We ran r2SCAN meta-GGA on cubic Ta in Im-3m, no. 229 (tensile axis ∥ [221], all other σ<sub>ij</sub> = 0) and found that its transverse strain along [1-10] at 1% tensile strain is -0.3 %, its transverse strain along [1-10] at 2.5% tensile strain is -0.6 %, its transverse strain along [1-10] at 5% tensile strain is -1.2 %, its transverse strain along [1-10] at 7.5% tensile strain is -1.6 %, its transverse strain along [1-10] at 10% tensile strain is -1.3 % and its transverse strain along [1-10] at 12.5% tensile strain is -2.0 %.
When cubic AlRu in Pm-3m, no. 221 (tensile axis ∥ [110], all other σ<sub>ij</sub> = 0) is calculated with r2SCAN meta-GGA (remark: run without spin, though a magnetic state lies lower at the highest stress), the transverse strain ε<sub>⊥</sub> orthogonal to [001] and the load under an applied tensile strain of 1% is -0.1 %, the transverse strain ε<sub>⊥</sub> orthogonal to [001] and the load under an applied tensile strain of 2.5% is -0.3 %, the transverse strain ε<sub>⊥</sub> orthogonal to [001] and the load under an applied tensile strain of 5% is -0.7 %, the transverse strain ε<sub>⊥</sub> orthogonal to [001] and the load under an applied tensile strain of 7.5% is -1.0 %, the transverse strain ε<sub>⊥</sub> orthogonal to [001] and the load under an applied tensile strain of 10% is -1.4 % and the transverse strain ε<sub>⊥</sub> orthogonal to [001] and the load under an applied tensile strain of 12.5% is -1.9 %.
We ran r2SCAN meta-GGA on SiC in P63mc (4H polytype, in tension along [0001], other stresses relaxed) and found that its transverse strain along [2-1-10] at 15% tensile strain is -0.4 %, its transverse strain along [2-1-10] at 16.2% tensile strain is -0.4 % and its transverse strain along [2-1-10] at 17.5% tensile strain is -0.3 %.
When cubic Rh in Fm-3m, no. 225 (constant hydrostatic P = −2 GPa, tension ∥ [111], other σ<sub>ij</sub> relaxed, σ and ε referenced to the state under P alone) is calculated with r2SCAN meta-GGA (remark: run without spin, though a magnetic state lies lower at the highest stress; past the first instability in r2SCAN), the transverse strain ε<sub>⊥</sub> orthogonal to [1-10] and the load under an applied tensile strain of 25% is -3.2 %.
We ran r2SCAN meta-GGA on cubic Ir in Fm-3m, no. 225 (constant hydrostatic P = −2 GPa, tension ∥ [100], other σ<sub>ij</sub> relaxed, σ and ε referenced to the state under P alone) (remark: past the first instability in r2SCAN) and found that its transverse strain ε<sub>⊥</sub> orthogonal to [010] and the load under an applied tensile strain of 12.5% is -2.8 %, its transverse strain ε<sub>⊥</sub> orthogonal to [010] and the load under an applied tensile strain of 15% is -3.2 %, its transverse strain ε<sub>⊥</sub> orthogonal to [010] and the load under an applied tensile strain of 17.5% is -3.8 %, its transverse strain ε<sub>⊥</sub> orthogonal to [010] and the load under an applied tensile strain of 20% is -4.2 %, its transverse strain ε<sub>⊥</sub> orthogonal to [010] and the load under an applied tensile strain of 22.5% is -4.7 % and its transverse strain ε<sub>⊥</sub> orthogonal to [010] and the load under an applied tensile strain of 25% is -5.1 %.
When cubic Si in Fd-3m, no. 227 (compressive loading in the [100] direction, uniaxial stress state) is calculated with r2SCAN meta-GGA, the lateral strain ε<sub>lat</sub> normal to the plane containing the load axis and [010] at 24% longitudinal compressive strain is 9.2 % and the lateral strain ε<sub>lat</sub> normal to the plane containing the load axis and [010] at 26% longitudinal compressive strain is 10.1 %.
We ran r2SCAN meta-GGA on cubic NbN in Fm-3m, no. 225 (tensile axis ∥ [100], all other σ<sub>ij</sub> = 0) (remark: in r2SCAN the structure is unstable, or nearly so, even before it's strained) and found that its transverse strain along [010] at 1% tensile strain is -0.2 %, its transverse strain along [010] at 2.5% tensile strain is -0.4 %, its transverse strain along [010] at 5% tensile strain is -0.9 %, its transverse strain along [010] at 7.5% tensile strain is -1.3 %, its transverse strain along [010] at 10% tensile strain is -1.7 % and its transverse strain along [010] at 12.5% tensile strain is -2.1 %.
We ran r2SCAN meta-GGA on cubic Cu in Fm-3m, no. 225 (constant hydrostatic P = −2 GPa, tension ∥ [100], other σ<sub>ij</sub> relaxed, σ and ε referenced to the state under P alone) (remark: past the first instability in r2SCAN) and found that its transverse strain ε<sub>⊥</sub> orthogonal to [010] and the load under an applied tensile strain of 12.5% is -3.8 %, its transverse strain ε<sub>⊥</sub> orthogonal to [010] and the load under an applied tensile strain of 15% is -4.2 %, its transverse strain ε<sub>⊥</sub> orthogonal to [010] and the load under an applied tensile strain of 17.5% is -4.6 %, its transverse strain ε<sub>⊥</sub> orthogonal to [010] and the load under an applied tensile strain of 20% is -4.9 %, its transverse strain ε<sub>⊥</sub> orthogonal to [010] and the load under an applied tensile strain of 22.5% is -5.2 % and its transverse strain ε<sub>⊥</sub> orthogonal to [010] and the load under an applied tensile strain of 25% is -5.5 %.
When cubic AlNi in Pm-3m, no. 221 (tensile axis ∥ [111], all other σ<sub>ij</sub> = 0) is calculated with r2SCAN meta-GGA (remark: past the first instability in r2SCAN), the transverse strain along [1-10] at 15% tensile strain is -2.9 %, the transverse strain along [1-10] at 17.5% tensile strain is -3.4 %, the transverse strain along [1-10] at 20% tensile strain is -3.9 %, the transverse strain along [1-10] at 22.5% tensile strain is -4.3 %, the transverse strain along [1-10] at 25% tensile strain is -4.8 % and the transverse strain along [1-10] at 27.5% tensile strain is -5.2 %.
We ran r2SCAN meta-GGA on cubic Ge in Fd-3m, no. 227 (tensile axis ∥ [210], all other σ<sub>ij</sub> = 0) and found that its transverse strain ε<sub>⊥</sub> orthogonal to [001] and the load under an applied tensile strain of 1% is -0.1 %, its transverse strain ε<sub>⊥</sub> orthogonal to [001] and the load under an applied tensile strain of 2.5% is -0.3 %, its transverse strain ε<sub>⊥</sub> orthogonal to [001] and the load under an applied tensile strain of 5% is -0.4 %, its transverse strain ε<sub>⊥</sub> orthogonal to [001] and the load under an applied tensile strain of 7.5% is -0.6 %, its transverse strain ε<sub>⊥</sub> orthogonal to [001] and the load under an applied tensile strain of 10% is -0.7 % and its transverse strain ε<sub>⊥</sub> orthogonal to [001] and the load under an applied tensile strain of 12.5% is -0.7 %.
We ran r2SCAN meta-GGA on cubic TiN in Fm-3m, no. 225 (tensile axis ∥ [211], all other σ<sub>ij</sub> = 0) and found that its transverse strain along [01-1] at 1% tensile strain is -0.2 %, its transverse strain along [01-1] at 2.5% tensile strain is -0.5 %, its transverse strain along [01-1] at 5% tensile strain is -0.9 %, its transverse strain along [01-1] at 7.5% tensile strain is -1.2 %, its transverse strain along [01-1] at 10% tensile strain is -1.7 % and its transverse strain along [01-1] at 12.5% tensile strain is -2.1 %.
When monoclinic Ga<sub>2</sub>O<sub>3</sub> in C2/m, no. 12 (isostructural with β-Ga2O3, a > c > b, 104° between a and c, [001] tensile strain under uniaxial stress conditions) is calculated with r2SCAN meta-GGA, the transverse strain along [010] at 1% tensile strain is 0.0 %, the transverse strain along [010] at 2.5% tensile strain is 0.0 %, the transverse strain along [010] at 5% tensile strain is 0.0 %, the transverse strain along [010] at 6.2% tensile strain is 0.0 %, the transverse strain along [010] at 7.5% tensile strain is -0.1 % and the transverse strain along [010] at 7.8% tensile strain is -0.2 %.
When InP in F-43m (under a constant hydrostatic pressure of 8 GPa, in tension along [111], other stresses relaxed, stress and strain counted from the hydrostatic state) is calculated with r2SCAN meta-GGA, the transverse strain along [1-10] at 15% tensile strain is -3.6 %, the transverse strain along [1-10] at 17.5% tensile strain is -3.9 %, the transverse strain along [1-10] at 20% tensile strain is -4.3 %, the transverse strain along [1-10] at 22.5% tensile strain is -4.6 %, the transverse strain along [1-10] at 23.8% tensile strain is -4.6 % and the transverse strain along [1-10] at 25% tensile strain is -4.7 %.
When PtAl2 in Fm-3m (fluorite-type structure, in tension along [111], other stresses relaxed) is calculated with r2SCAN meta-GGA (remark: past the first instability in r2SCAN), the transverse strain ε<sub>⊥</sub> orthogonal to [1-10] and the load under an applied tensile strain of 17.5% is -5.9 %, the transverse strain ε<sub>⊥</sub> orthogonal to [1-10] and the load under an applied tensile strain of 20% is -6.7 %, the transverse strain ε<sub>⊥</sub> orthogonal to [1-10] and the load under an applied tensile strain of 22.5% is -7.3 %, the transverse strain ε<sub>⊥</sub> orthogonal to [1-10] and the load under an applied tensile strain of 25% is -7.8 %, the transverse strain ε<sub>⊥</sub> orthogonal to [1-10] and the load under an applied tensile strain of 27.5% is -8.2 % and the transverse strain ε<sub>⊥</sub> orthogonal to [1-10] and the load under an applied tensile strain of 30% is -8.5 %.
We ran r2SCAN meta-GGA on LiNbO3 in R3c (LiNbO3-type structure, in tension along [10-11], other stresses relaxed) and found that its transverse strain along [-12-10] at 1% tensile strain is -0.1 %, its transverse strain along [-12-10] at 2.5% tensile strain is -0.2 %, its transverse strain along [-12-10] at 5% tensile strain is -0.5 %, its transverse strain along [-12-10] at 7.5% tensile strain is -0.7 %, its transverse strain along [-12-10] at 8.1% tensile strain is -0.8 % and its transverse strain along [-12-10] at 8.8% tensile strain is -0.8 %.
When ordered Y-for-Al substitution (1 per 8 Al sites) in AlN in P6<sub>3</sub>mc, no. 186 (wurtzite phase, neutral Al<sub>7</sub>YN<sub>8</sub> cell with P3m1 symmetry, under uniaxial tensile stress in the [0001] direction) is calculated with r2SCAN meta-GGA, the transverse strain along [2-1-10] at 1% tensile strain is -0.2 %, the transverse strain along [2-1-10] at 2.5% tensile strain is -0.6 %, the transverse strain along [2-1-10] at 5% tensile strain is -1.0 %, the transverse strain along [2-1-10] at 7.5% tensile strain is -1.5 %, the transverse strain along [2-1-10] at 10% tensile strain is -1.8 % and the transverse strain along [2-1-10] at 12.5% tensile strain is -2.1 %.